Calculated properties

[GGA-PBEsol] In2GeSiO7 in Cm, no. 8, chlorine replacing oxygen (Cl_O) (site 4 of 5), substitution level 1/21: lattice constant a = 6.515 Å, lattice constant b = 8.934 Å, lattice constant c = 4.934 Å, mean distance from the doped site to its nearest neighbour = 2.199 Å, change in volume per atom = 3.274 %
[GGA-PBEsol] (001)-oriented Ti6GaAl5 surface in C2/m, no. 12, film thickness 5.9 Å: mean distance to the nearest neighbour = 2.766 Å, distance between the film's outermost nuclei = 3.951 Å, shortest distance between two atoms = 2.750 Å
[PBE0] Sn4Ge2SeTe5 in P3m1, no. 156, neutral tin monovacancy (V_Sn) (site 4 of 4), calculated in a cell of 36 atoms: calculated widest gap near the Fermi level = 0.579 eV, calculated gap between filled and empty levels = 0.343 eV
[GGA-PBEsol] rock-salt BaS in Fm-3m, As substituting for S, 1 in 16: largest spin moment on one atom = 0.299 μB